Calculated properties

Q: What does GGA-PBEsol give for rutile TiO2 ((100) film at -0.5% biaxial strain, space group Pnnm, the ideal rutile cell's axes) (remark: the same calculation in r2SCAN+rVV10 missed its lab check; its symmetry isn't settled; r2SCAN+rVV10 missed a lab check of how strain shifts anatase's soft mode; undoped rutile TiO2 comes out much too soft)?
A: The soft-mode frequency along a is 89 cm-1, the soft-mode frequency along b is 100 cm-1, the soft-mode frequency along c is 79 cm-1, the soft-mode share of the ionic permittivity along a is 0.99, the soft-mode share of the ionic permittivity along b is 0.99 and the soft-mode share of the ionic permittivity along c is 1.

Task: estimate the DFT-LDA result for anatase-type TiO₂ containing 1 interstitial Li and 1 Ti-site Ga for every 8 formula units (minimum-energy configuration among those examined, symmetry P222, at zero applied stress, ideal anatase axes ordered a ≤ b) (remark: the same calculation in r2SCAN+rVV10 missed its lab check).
Answer: soft-mode frequency along a 121 cm-1, soft-mode frequency along b 121 cm-1, soft-mode frequency along c 73 cm-1, soft-mode share of the ionic permittivity along a 0.10, soft-mode share of the ionic permittivity along b 0.10 and soft-mode share of the ionic permittivity along c 0.21

Task: estimate the DFT-LDA result for rocksalt-structured BeO (stress-free, space group Fm-3m, pseudocubic axes a ≤ b ≤ c) (remark: the same calculation in r2SCAN+rVV10 missed its lab check; the rock-salt cell is probably only metastable; the soft mode is very sensitive to the pseudopotentials).
Answer: soft-mode frequency along a 126 cm-1, soft-mode frequency along b 126 cm-1, soft-mode frequency along c 126 cm-1, soft-mode share of the ionic permittivity along a 1, soft-mode share of the ionic permittivity along b 1 and soft-mode share of the ionic permittivity along c 1

Q: What does r2SCAN+rVV10 give for a perovskite SrTiO₃/SrZrO₃ (111) superlattice (period of 1 + 3 cation planes, relaxed to zero stress, P21/c, pseudocubic frame with a ≤ b ≤ c) (remark: this method missed its lab check; omits the quantum motion that keeps real SrTiO3 non-polar)?
A: The soft-mode frequency along a is 120 cm-1, the soft-mode frequency along b is 194 cm-1, the soft-mode frequency along c is 194 cm-1, the soft-mode share of the ionic permittivity along a is 0.28, the soft-mode share of the ionic permittivity along b is 0.20 and the soft-mode share of the ionic permittivity along c is 0.20.

Q: What does DFT-LDA give for rutile-structured TiO₂ with Ti-site Ge substitution (1 in 8 f.u.) (film orientation: (001), biaxial strain: -2%, space group: C2/m, axes: ideal rutile cell with a ≤ b) (remark: the same calculation in r2SCAN+rVV10 missed its lab check; r2SCAN+rVV10 missed a lab check of how strain shifts anatase's soft mode; undoped rutile TiO2 comes out much too soft)?
A: The soft-mode frequency along a is 42 cm-1, the soft-mode frequency along b is 42 cm-1, the soft-mode frequency along c is 113 cm-1, the soft-mode share of the ionic permittivity along a is 0.22, the soft-mode share of the ionic permittivity along b is 0.22 and the soft-mode share of the ionic permittivity along c is 0.29.

Task: estimate the r2SCAN+rVV10 result for perovskite-phase SrTiO₃ with Ca occupying 4 of the Sr sites in 8 formula units (one quasi-random cell, (001) film clamped to the lattice of SrRuO3, space group Pm, pseudocubic axes a ≤ b) (remark: this method missed its lab check; the perovskite cell's tilts and polarity may come from its cation order; for one orientation of the dopants; the cell is polar, so this may be a frozen ferroelectric's response; r2SCAN+rVV10 missed a lab check of how strain shifts anatase's soft mode; omits the quantum motion that keeps real SrTiO3 non-polar).
Answer: soft-mode frequency along a 184 cm-1, soft-mode frequency along b 60 cm-1, soft-mode frequency along c 101 cm-1, soft-mode share of the ionic permittivity along a 0.13, soft-mode share of the ionic permittivity along b 0.68 and soft-mode share of the ionic permittivity along c 0.22

Task: estimate the DFT-LDA result for RP-phase Sr₂TiO₄ (epitaxial (001) film at +2% misfit strain, I4/mmm symmetry, axes referred to the undistorted Ruddlesden-Popper cell, a ≤ b) (remark: the same calculation in r2SCAN+rVV10 missed its lab check; functionals disagree on whether it's polar; r2SCAN+rVV10 missed a lab check of how strain shifts anatase's soft mode).
Answer: soft-mode frequency along a 42 cm-1, soft-mode frequency along b 42 cm-1, soft-mode frequency along c 224 cm-1, soft-mode share of the ionic permittivity along a 0.98, soft-mode share of the ionic permittivity along b 0.98 and soft-mode share of the ionic permittivity along c 0.31

Task: estimate the GGA-PBEsol result for a rutile TiO₂ supercell (16 formula units) containing 1 oxygen vacancy and 1 Zn substituting for Ti (energetically most favorable arrangement found, stress-free monoclinic cell (Cm), referred to ideal rutile axes with a ≤ b) (remark: the same calculation in r2SCAN+rVV10 missed its lab check; the cell is polar, so this may be a frozen ferroelectric's response; undoped rutile TiO2 comes out much too soft).
Answer: soft-mode frequency along a 51 cm-1, soft-mode frequency along b 51 cm-1, soft-mode frequency along c 51 cm-1, soft-mode share of the ionic permittivity along a 0.49, soft-mode share of the ionic permittivity along b 0.49 and soft-mode share of the ionic permittivity along c 0.21